Simulation summary

[RPBE//r2SCAN+rVV10] hydroxylated α-quartz SiO2(0001) (9.7 geminal silanols/nm²), etch step (*O)SiF3 + FNO(g) → *ONO + SiF4(g) (FNO breaking the last Si-O back bond; once the site has reacted with 1 HF), 1.44 nm² cell (remark: r2SCAN+rVV10 missed its lab check on barriers; a lower path may exist): forward barrier from the adsorbed state = 1.49 eV, TS energy relative to isolated reactants = 1.52 eV, reverse barrier from the adsorbed products = 1.60 eV, overall energy barrier (largest increase from any state to a subsequent one, including desorption) = 1.52 eV
[r2SCAN] monoclinic InGaZnO4 (P2/m, #10), W incorporated on the In sublattice adjacent to a vacancy on the Zn sublattice, with its cations ordered, on the In site with 6 O neighbours at a mean 2.19 Å, net spin 0 μB at charge +1 and 1 μB at charge 0 (remark: one charge would lose its carrier to a band; from an extrapolated curve; such barriers missed their lab check, and real ones can be far lower): non-radiative electron-capture barrier by Marcus theory, starting from charge state +1 = 0.30 eV, Eb (Marcus), hole capture, q = 0 = 0.48 eV
[a mean-field microkinetic model on rev-vdW-DF2 (worse than guessing on published processes)] thermal ALD of NiSi with an Ni[iPrNC(CH3)NiPr]2 half-cycle followed by a Si2H6 half-cycle on Ni/Si-terminated NiSi(111), doses: 10 Pa for 2 s then 100 Pa for 10 s, with 5 s purges, iPr-amd: N,N'-diisopropylacetamidinate (remark: this model missed its lab check; growth from the precursor alone may be false; the precursor already loosens a ligand as it lands; the model has no sink for the precursor's carbon, so any that stays limits growth; no growth of NiSi, with solid SiC favoured; that may be false, as this functional puts deposition too far uphill): net Si growth per cycle at 300 °C = 0.0089 atoms/nm²
[HSE06] Y- and Cl-doped o-Hf0.5Zr0.5O2 (Pca2₁), Y on 6.25% of cation sites and Cl on 3.12% of anion sites, stress-free, one quasi-random Hf15Zr15Y2O62Cl2 cell (remark: not checked against measurements): calculated band gap (counting any defect levels) = 5.56 eV